First-principles data

Ba2ScWO6 (R-3m)
functional: r2SCAN+U
n-type DOS effective mass: 1.3 m₀
conduction-band effective DOS at 300 K: 3.8e+19 cm^-3
separation between the lowest conduction band and the next one of the same spin: 0.00 eV
hole mass: 2.6 m₀
effective hole mass for density of states calculations: 5.3 m₀
N_v at 300 K: 3.1e+20 cm^-3

NaTi2(AsO4)3 (R-3c, #167)
functional: r2SCAN meta-GGA
mean Bader charge on sodium atoms: 0.91 e
mean Bader charge on titanium atoms: 2.45 e
mean Bader charge on arsenic atoms: 2.93 e
mean Bader charge on oxygen atoms: -1.22 e

NpHBr6 (C2/m)
functional: HSE06 hybrid DFT
calculated energy band gap: 1.71 eV

Tl2SeBr4Cl2 (I4/mmm)
functional: r2SCAN+rVV10
unsigned quadrupole coupling constant (QCC) of Br: 322 MHz
highest pure quadrupole resonance frequency of bromine: 161 MHz
chlorine electric field gradient (V_zz): 20.8 ×10²¹ V/m²
electric field gradient asymmetry η at the chlorine nucleus: 0.00
unsigned quadrupole coupling constant (QCC) of Cl: 41.1 MHz
highest pure quadrupole resonance frequency of chlorine: 20.5 MHz

Ag6CuCl12 (P-1)
functional: r2SCAN+U+rVV10
average volume per atom: 23.2 Å³/atom

Sr2NiGe3 (Fmmm)
functional: r2SCAN meta-GGA
3d orbital population per Ni atom (occupied states): 9.0
centroid of the occupied Ni 3d PDOS (E_F = 0): -1.58 eV
4s orbital population per Ge atom (occupied states): 1.5
centroid of the occupied Ge 4s PDOS (E_F = 0): -8.51 eV
4p orbital population per Ge atom (occupied states): 3.3
centroid of the occupied Ge 4p PDOS (E_F = 0): -2.50 eV

YZrTi (Pmmn, #59)
functional: r2SCAN meta-GGA
mean Bader charge on yttrium atoms: 0.91 e
mean Bader charge on zirconium atoms: -1.17 e
mean Bader charge on titanium atoms: 0.26 e

LaRh2Ga2 (I4/mmm)
functional: r2SCAN meta-GGA
free-carrier plasma energy without interband screening: 4.52 eV
minimum Drude plasma frequency over polarization directions: 3.49 eV
energy of the lowest plasmon mode: 13.78 eV
plasmonic FOM (−Re ε/Im ε) at 633 nm: 0.05
absorptance averaged over the solar spectrum in the opaque limit: 41 %
visible light transmittance of a 10 nm film: 26 %

SrCeP2 (R-3m, #166)
functional: r2SCAN+rVV10
modulus of rigidity (G): 40.5 GPa
Young's modulus: 101 GPa
negative ratio of transverse to axial strain: 0.25
density: 4.54 g cm⁻³
inverse volume compressibility: 67.8 GPa
universal anisotropy index A^U: 0.60

Th2Zn17-type Pr2Fe17 (R-3m, #166)
functional: r2SCAN meta-GGA
free-carrier plasma energy without interband screening: 3.19 eV
energy of the lowest plasmon mode: 8.53 eV
absorptance averaged over the solar spectrum in the opaque limit: 40 %
visible light transmittance of a 10 nm film: 22 %
hyperbolic bandwidth: 0.00 eV
average interband ε₂ between 800 and 2500 nm: 43

Mg7Zn5 (C2/m, #12)
functional: r2SCAN meta-GGA
reflectance (λ = 450 nm): 86 %
reflectance (λ = 550 nm): 86 %
reflectance (λ = 633 nm): 85 %
reflectance (λ = 650 nm): 84 %

AgGeTeO6 (C2/c, #15)
functional: r2SCAN meta-GGA
mean Bader atomic volume of silver: 15.6 Å³
mean Bader atomic volume of germanium: 6.1 Å³
mean Bader atomic volume of tellurium: 8.6 Å³
mean Bader atomic volume of oxygen: 12.9 Å³

(PCl4)(ICl2) (P-421m)
functional: r2SCAN+rVV10 shifted to the HSE06 gap
direct absorption edge (α = 1 μm⁻¹): 3.36 eV
calculated absorption edge offset above E_g: 0.09 eV
direct absorption edge (α = 10 μm⁻¹): 3.45 eV
direct contribution to the absorption coefficient at 589 nm: 0.00 per μm
η_max of an ideal 0.5 μm thick solar cell (direct transitions only): 1.7 %

HoPdAs (Pnma)
functional: r2SCAN meta-GGA
reflectance (λ = 450 nm): 44 %
reflectance (λ = 550 nm): 47 %
reflectance (λ = 633 nm): 47 %
reflectance (λ = 650 nm): 47 %

YCdZn (P-62m, #189)
functional: r2SCAN meta-GGA
mean Bader atomic volume of yttrium: 17.2 Å³
mean Bader atomic volume of cadmium: 25.5 Å³
mean Bader atomic volume of zinc: 22.8 Å³

C6H14N8O4 (P21/c, #14)
functional: HSE06 hybrid DFT
calculated smallest valence-to-conduction band separation at the same k-point: 4.27 eV
calculated band gap in the presence of spin-orbit coupling: 4.25 eV

Ag2BiGaS4 (Pmn21, #31)
functional: r2SCAN meta-GGA
elastic constant C11: 114 GPa
elastic constant C12: 47.3 GPa
elastic constant C13: 49.1 GPa
elastic constant C22: 51.7 GPa
elastic constant C23: 24.5 GPa
elastic constant C33: 69.5 GPa

CaNiAs2O7 (P21/c, #14)
functional: HSE06 hybrid DFT
calculated smallest valence-to-conduction band separation at the same k-point: 4.83 eV

Ca2Ni3Rh (R-3m, #166)
functional: r2SCAN meta-GGA
reflectance (λ = 450 nm): 51 %
reflectance (λ = 550 nm): 56 %
reflectance (λ = 633 nm): 61 %
reflectance (λ = 650 nm): 62 %

NaBrF6 (C2/m, #12)
functional: r2SCAN+rVV10
ΔE_hull: 19 meV/atom
atomization energy per atom: 2.51 eV atom⁻¹
density: 3.27 g cm⁻³

CaPtSn4 (P21/m, #11)
functional: r2SCAN meta-GGA
ΔH_f: -0.41 eV atom⁻¹

ThNI (P4/nmm, #129)
functional: r2SCAN+rVV10
effective mass of conduction electrons within the a–b plane: 0.56 m₀
electron effective mass m_e* along the c direction: 6.1 m₀

Ca3Pd3Cu2 (Cmcm, #63)
functional: r2SCAN meta-GGA
Re(ε) at 633 nm: -4.1
imaginary part of the relative permittivity at 633 nm: 12

CuMgSi4O10 (P4/ncc, #130)
functional: r2SCAN meta-GGA
average volume per atom: 11.8 Å³/atom